First-principles data

compound; space group; theory; total magnetic moment per atom [Bohr magnetons per atom]
NbV2Pd6; C2/m; r2SCAN meta-GGA; 0.00
PtNi₁₄Mn; Amm2, No. 38; r2SCAN meta-GGA; 0.89
RuZnLaRaO₆; Cm, No. 8; r2SCAN meta-GGA; 0.00
Sn₅La₈Te; I4̄, No. 82; r2SCAN meta-GGA; 0.13
AuPdNi₂Sc₄; R3̄m, No. 166; r2SCAN meta-GGA; 0.00
Pu₂K₂O₇; C2/c, No. 15; r2SCAN meta-GGA; 0.36
Co₆SrS₈; R3̄, No. 148; r2SCAN meta-GGA; 0.00
Ti2TeS2; P21/m; r2SCAN meta-GGA; 0.00